First-principles data

[SevenNet-l3i5+D3(BJ) (machine-learned potential)] tetragonal Sn1 Te4 Zn2 (No. 82): lowest zone-centre optic mode frequency (negative when imaginary) = 52.46 1/cm
[r2SCAN+D3(BJ)-ATM] Sb4Se4Br3Cl (Cm): harmonic mean of the directional hole effective masses = 0.843 m_e, E_mix (ref. SbSeCl and SbSeBr, both P63mc) = 0.784 meV per atom